Computed values

Calculations on a chlorine atom occupying a carbon lattice site in Ni₃InC (R3̄m) (1 out of 7) with DFT (r2SCAN) yield a substitution energy of 1.33 eV.

With PET-OMat-S (machine-learned potential), we obtain for a ruthenium atom occupying a rhodium lattice site in C15 LuRh₂ (Fd3̄m) (1 out of 16) a substitution energy of 0.71 eV.

With SevenNet-l3i5 (machine-learned potential), we obtain for Sb substituting for Se (site 3 of 4) in TiMo3Se8 (Pmm2) (1 in 16) (remark: doubtful: it includes the strain energy of another functional's geometry) a substitution energy of 1.28 eV.

Calculations on a calcium atom occupying a lanthanum lattice site in La₃ZnAlS₇ (P6₃) (1 out of 12) with DFT (PBEsol) yield a substitution energy of 2.34 eV.